Ba3SrZr2S4Te4 in Amm2; BLYP (remark: doubtful: it includes the strain energy of another functional's geometry); ΔH_mix relative to Ba2ZrS2Te2 (I4/mmm) and Sr2ZrS2Te2 (I4/mmm) 3.345 meV/atom
ScMnPt2 in I4/mmm, (100) surface, 6.1 Å film; TM; work function Φ 4.09 eV
CaRh2GaSi in I4mm, no. 107; MS0; near-Fermi-level density of states (DOS, window half-width ≈ 0.2 eV) 0.399 states/eV per atom
Mg4AuZn3 in R-3m, no. 166, (10-10) surface, 6.6 Å thick film; HSE06; near-Fermi-level density of states (DOS, window half-width ≈ 0.2 eV) 0.343 states/eV per atom